Computed values

B2GP-PLYP-D3(BJ)//ωB97X-D3(BJ) predicts that the WHF4 + H⁺ + 2e⁻ channel in the electron ionization of gas-phase WH2F4 (remark: not checked against measurements) has a thermochemical threshold energy at 0 K of 15.61 eV.

ωB97M-V//ωB97X-D3(BJ) predicts that the gas-phase ion-pair formation e⁻ + Rh(Me-amd)(cod) → Rh(Me-amd)⁻ + cod⁺ + e⁻ (Me-amd: N,N'-dimethylacetamidinato, cod: 1,5-cyclooctadiene) (remark: not checked against measurements; a ground state's spin is unsure) has a thermochemical threshold energy at 0 K of 11.81 eV.

r2SCAN-D4//ωB97X-D3(BJ) predicts that the gas-phase dissociative electron attachment e⁻ + SiMe2I → SiMeI + CH3⁻ (remark: not checked against measurements) has a thermochemical threshold energy at 0 K of 2.63 eV.

PBE0-D3(BJ)//ωB97X-D3(BJ) predicts that the gas-phase dissociative ionization e⁻ + Ir(hfac)(CO) → Ir(CO)⁺ + hfac + 2 e⁻ (hfac: hexafluoroacetylacetonato) (remark: not checked against measurements) has a thermochemical threshold energy at 0 K of 12.32 eV.

ωB97M-V//ωB97X-D3(BJ) predicts that the gas-phase dissociative ionization e⁻ + WCp(CO)2(NO) → W(CO)2(NO)⁺ + Cp + 2 e⁻ (remark: not checked against measurements) has a thermochemical threshold energy at 0 K of 12.63 eV.

PBE0-D3(BJ)//ωB97X-D3(BJ) predicts that the gas-phase ion-pair formation e⁻ + HfCp → Hf⁺ + Cp⁻ + e⁻ (remark: not checked against measurements; an atom's spin-orbit lowering may be too small) has a thermochemical threshold energy at 0 K of 9.11 eV.

CCSD(T)//ωB97X-D3(BJ) predicts that the gas-phase ion-pair formation e⁻ + SiCl2(SMe) → SiCl2⁺ + SMe⁻ + e⁻ (remark: not checked against measurements) has a thermochemical threshold energy at 0 K of 9.70 eV.

r2SCAN-D4//ωB97X-D3(BJ) predicts that the gas-phase dissociative ionization e⁻ + SnH2(vinyl) → SnH2 + C2H3⁺ + 2 e⁻ (remark: not checked against measurements) has a thermochemical threshold energy at 0 K of 10.80 eV.

r2SCAN-D4//ωB97X-D3(BJ) predicts that the gas-phase electron-impact dissociative ionization NbO + e⁻ → O⁺ + Nb + 2e⁻ (remark: not checked against measurements) has a thermochemical threshold energy at 0 K of 21.22 eV.

ωB97M-V//ωB97X-D3(BJ) gives the gas-phase dissociative ionization e⁻ + GeH3(tBu) → GeH3⁺ + tBu + 2 e⁻ (remark: not checked against measurements) a thermochemical threshold energy at 0 K of 10.83 eV.

B2GP-PLYP-D3(BJ)//ωB97X-D3(BJ) predicts that the gas-phase dissociative electron attachment e⁻ + ZnEt(OiPr) → Zn(OiPr)⁻ + C2H5 (remark: not checked against measurements) has a thermochemical threshold energy at 0 K of 1.23 eV.

CCSD(T)//ωB97X-D3(BJ) predicts that the gas-phase dissociative ionization e⁻ + GaH2(NHMe) → GaH2⁺ + NHMe + 2 e⁻ (remark: not checked against measurements) has a thermochemical threshold energy at 0 K of 10.78 eV.

r2SCAN-D4//ωB97X-D3(BJ) gives the gas-phase dissociative electron attachment e⁻ + MoI2 → MoI + I⁻ (remark: not checked against measurements) a thermochemical threshold energy at 0 K of -0.38 eV.

ωB97M-V//ωB97X-D3(BJ) gives the gas-phase dissociative electron attachment e⁻ + SiH3(NEt2) → SiH2(NEt2)⁻ + H (remark: not checked against measurements) a thermochemical threshold energy at 0 K of 2.61 eV.

ωB97M-V//ωB97X-D3(BJ) predicts that the gas-phase dissociative electron attachment e⁻ + AlMe2(nBu) → AlMe2⁻ + nBu (remark: not checked against measurements) has a thermochemical threshold energy at 0 K of 2.54 eV.

CCSD(T)//ωB97X-D3(BJ) gives dissociative electron ionisation of an isolated RuOCl3 molecule into RuCl3⁺, atomic oxygen and 2 outgoing electrons (remark: not checked against measurements; some of this molecule's thresholds have a large triples correction) a thermochemical threshold energy at 0 K of 13.76 eV.

B2GP-PLYP-D3(BJ)//ωB97X-D3(BJ) gives the gas-phase dissociative ionization e⁻ + ZnEt(NHMe) → ZnEt + NHMe⁺ (rearranged) + 2 e⁻ (remark: not checked against measurements) a thermochemical threshold energy at 0 K of 9.12 eV.

B2GP-PLYP-D3(BJ)//ωB97X-D3(BJ) predicts that the gas-phase dissociative ionization e⁻ + TiCl2(NMe2) → TiCl2 + NMe2⁺ + 2 e⁻ (remark: not checked against measurements; a ground state's spin is unsure; the ion is taken intact, though it has a lower isomer) has a thermochemical threshold energy at 0 K of 12.34 eV.

ωB97M-V//ωB97X-D3(BJ) predicts that the gas-phase dissociative ionization e⁻ + Zn(NEt2) → Zn + NEt2⁺ (rearranged) + 2 e⁻ (remark: not checked against measurements) has a thermochemical threshold energy at 0 K of 5.48 eV.

ωB97M-V//ωB97X-D3(BJ) gives the gas-phase dissociative ionization e⁻ + AsH2Cl → AsHCl + H⁺ + 2 e⁻ (remark: not checked against measurements) a thermochemical threshold energy at 0 K of 16.37 eV.

B2GP-PLYP-D3(BJ)//ωB97X-D3(BJ) predicts that the gas-phase dissociative ionization e⁻ + GeMe3(tBu) → GeMe3⁺ + tBu + 2 e⁻ (remark: not checked against measurements) has a thermochemical threshold energy at 0 K of 9.36 eV.

PBE0-D3(BJ)//ωB97X-D3(BJ) predicts that the gas-phase dissociative electron attachment e⁻ + SiMe2(NH2)2 → SiMe2(NH2) + NH2⁻ (remark: not checked against measurements) has a thermochemical threshold energy at 0 K of 3.93 eV.

ωB97M-V//ωB97X-D3(BJ) predicts that the gas-phase dissociative ionization e⁻ + IrO2I2 → IrOI2⁺ + O + 2 e⁻ (remark: not checked against measurements; a ground state's spin is unsure) has a thermochemical threshold energy at 0 K of 12.30 eV.

PBE0-D3(BJ)//ωB97X-D3(BJ) gives the gas-phase dissociative ionization e⁻ + BMe2(AsH3) → BMe2 + AsH3⁺ + 2 e⁻ (remark: not checked against measurements; the neutral has a lower form) a thermochemical threshold energy at 0 K of 10.32 eV.

CCSD(T)//ωB97X-D3(BJ) gives the ionizing electron collision that splits a free CuO molecule to give O + Cu⁺ + 2e (remark: not checked against measurements) a thermochemical threshold energy at 0 K of 10.58 eV.

ωB97M-V//ωB97X-D3(BJ) predicts that dissociative electron capture by gaseous WO2I to give WO2 + I⁻ (remark: not checked against measurements; spin-contaminated) has a thermochemical threshold energy at 0 K of 0.41 eV.

r2SCAN-D4//ωB97X-D3(BJ) gives the gas-phase ion-pair formation e⁻ + n-C6H14 → nPr⁺ (rearranged) + nPr⁻ + e⁻ (parent molecule: hexane) (remark: not checked against measurements) a thermochemical threshold energy at 0 K of 10.78 eV.

ωB97M-V//ωB97X-D3(BJ) predicts that the gas-phase dissociative electron attachment e⁻ + TeMe → Te⁻ + CH3 (remark: not checked against measurements) has a thermochemical threshold energy at 0 K of 0.36 eV.

PBE0-D3(BJ)//ωB97X-D3(BJ) predicts that dissociative electron capture by gaseous ZnCl2(AsH3) to give ZnCl(AsH3) + Cl⁻ (remark: not checked against measurements) has a thermochemical threshold energy at 0 K of 0.92 eV.

B2GP-PLYP-D3(BJ)//ωB97X-D3(BJ) gives the gas-phase dissociative ionization e⁻ + CF3OCF=CF2 → CF2OCFCF2 + F⁺ + 2 e⁻ (parent molecule: perfluoro(methyl vinyl ether)) (remark: this method's mean absolute error is over its lab check's limit) a thermochemical threshold energy at 0 K of 22.69 eV.

B2GP-PLYP-D3(BJ)//ωB97X-D3(BJ) gives the gas-phase dissociative ionization e⁻ + Cu(nacnac)(CO) → Cu(CO)⁺ + nacnac + 2 e⁻ (nacnac: N,N'-dimethyl-2,4-pentanediiminato) (remark: not checked against measurements; spin-contaminated) a thermochemical threshold energy at 0 K of 11.52 eV.

CCSD(T)//ωB97X-D3(BJ) predicts that the gas-phase dissociative ionization e⁻ + SiMe4 → SiMe3 + CH3⁺ + 2 e⁻ (remark: not checked against measurements) has a thermochemical threshold energy at 0 K of 13.74 eV.